Simulation summary

SevenNet-l3i5 (machine-learned potential) predicts that the (001) surface of NbPtAu (space group Cmcm) (9.2 Å film) has a surface energy per unit area of 1.30 J m⁻².

PBEsol predicts that CrCuAl(100) (space group P4/nmm) (film thickness 8.8 Å) has a surface energy per unit area of 2.51 J m⁻².

r2SCAN predicts that GdOCl(100) (space group P4/nmm) (film thickness 5.8 Å) has a surface energy per unit area of 0.96 J m⁻².

LDA gives Zr8N2O(010) (space group C2/m) (film thickness 11.5 Å) (remark: doubtful: it includes the strain energy of another functional's geometry) a surface energy per unit area of 2.44 J m⁻².

SevenNet-0 (machine-learned potential) predicts that the (110) surface of Ag2In2GeO6 (space group C2/m) (9.4 Å film) has a surface energy per unit area of 0.82 J m⁻².

MACE-MPA-0 (machine-learned potential) gives BaAl2Te4(101) (space group P4/nbm) (film thickness 7.8 Å) a surface energy per unit area of 0.39 J m⁻².

SOGGA gives the (110) surface of Y2NiF8 (space group C2/m) (11.0 Å film) (remark: doubtful: it includes the strain energy of another functional's geometry) a surface energy per unit area of 1.02 J m⁻².

r2SCAN predicts that W2RuNi2Si4(11-20) (space group P3m1) (film thickness 7.8 Å) has a surface energy per unit area of 1.91 J m⁻².

PET-OMat-S (machine-learned potential) predicts that Ga3NP2(100) (space group I-4m2) (film thickness 3.6 Å) has a surface energy per unit area of 0.49 J m⁻².

HSE06 predicts that Sc4FeTe(001) (space group C2/c) (film thickness 5.1 Å) (remark: doubtful: it includes the strain energy of another functional's geometry) has a surface energy per unit area of 1.15 J m⁻².

HSE12s gives the (110) surface of InGaBi2 (space group C2/m) (12.8 Å film) (remark: doubtful: it includes the strain energy of another functional's geometry) a surface energy per unit area of 0.37 J m⁻².

TM predicts that the (010) surface of HfPtSi (space group P21/m) (7.8 Å film) (remark: doubtful: it includes the strain energy of another functional's geometry) has a surface energy per unit area of 2.72 J m⁻².

HSE12s gives WTi3C4(100) (space group I4/mmm) (film thickness 6.4 Å) (remark: doubtful: it includes the strain energy of another functional's geometry) a surface energy per unit area of 1.73 J m⁻².

LDA predicts that YHfIr2(110) (space group P4/mmm) (film thickness 4.5 Å) (remark: doubtful: it includes the strain energy of another functional's geometry) has a surface energy per unit area of 1.81 J m⁻².

r2SCAN+D3(BJ)-ATM gives ScInN2(11-20) (space group P3m1) (film thickness 8.9 Å) (remark: doubtful: it includes the strain energy of another functional's geometry) a surface energy per unit area of 1.77 J m⁻².

PBEsol gives the (100) surface of Sc4Bi2O (space group I4/mmm) (8.6 Å film) a surface energy per unit area of 1.04 J m⁻².